First-principles data

crystal, method, remark, result
"amorphous quaternary In-Sn-Zn-O oxide, In:Sn:Zn = 4:1:1 by atom count", r2SCAN meta-GGA, a learned potential made the glass; not checked against measurements, share of In atoms that are 4-coordinate 2 %; share of In atoms that are 5-coordinate 38 %; share of In atoms that are 6-coordinate 58 %; share of In atoms that are 7-coordinate 2 %
amorphous In-Hf oxide (In:Hf = 5:1), r2SCAN meta-GGA, a learned potential made the glass; not checked against measurements, share of In atoms that are 4-coordinate 0 %; share of In atoms that are 5-coordinate 33 %; share of In atoms that are 6-coordinate 64 %; share of In atoms that are 7-coordinate 3 %
amorphous In-Sn oxide (In:Sn = 5:1), r2SCAN meta-GGA, a learned potential made the glass; not checked against measurements, share of In atoms that are 4-coordinate 1 %; share of In atoms that are 5-coordinate 35 %; share of In atoms that are 6-coordinate 60 %; share of In atoms that are 7-coordinate 4 %
"amorphous quaternary In-Ga-Sn-O oxide, In:Ga:Sn = 1:1:1 by atom count", r2SCAN meta-GGA, a learned potential made the glass; not checked against measurements, share of In atoms that are 4-coordinate 3 %; share of In atoms that are 5-coordinate 32 %; share of In atoms that are 6-coordinate 61 %; share of In atoms that are 7-coordinate 3 %; share of In atoms that are 8-coordinate 1 %